Computed values

An O atom (bonded to 3 In and 1 Zn; 2.31 Å from the defect) at an O vacancy holding two H (charge 0; as two H on metals; the missing O was bonded to 4 In; nearest metals In at 1.9 Å, In at 2.1 Å, In at 2.4 Å, In at 2.6 Å and In at 3.4 Å) in a-InZnO (In:Zn = 2:1) was studied in r²SCAN (remark: such values missed their lab check; a learned potential made the glass), where its ¹⁷O NMR quadrupolar coupling parameter C_Q equals 3.16 MHz and its EFG asymmetry parameter η equals 0.65.